Simulation summary

CsI (#225), (110)-oriented surface, 16.7 Å thick film
functional: HSE06@PBE
IP: 5.81 eV
measured: CsI (Pm-3m): ionisation energy = 6.4 eV (photoemission threshold)

ordered RbCl0.5I0.5 (#123), (110)-oriented surface, 5.8 Å thick film
functional: HSE06@PBE
IP: 6.06 eV